First-principles data

At the DFT-r2SCAN level, N at the Σ9 symmetric tilt grain boundary with [1-10] tilt axis and (221) habit plane in fcc Ir (one solute atom per 0.89 nm²) (remark: this method missed its lab check) shows a minimum segregation energy over all sites, relative to an interstitial site in bulk Ir (negative if bound) of -1.14 eV.
At the RPBE level, interfacial B in the Ir(111)/Si3N4(0001) coincidence interface (beta polymorph of Si3N4) (one solute atom per 1.60 nm², matched at 25:3 surface cells, rotated by 30°, Si3N4 strained by 3.2% and 3.2%) (remark: not checked against measurements; an idealized interface, with no sites tried inside the Si3N4) shows a minimum segregation energy over all sites, relative to an interstitial site in bulk Ir (negative if bound) of -2.38 eV.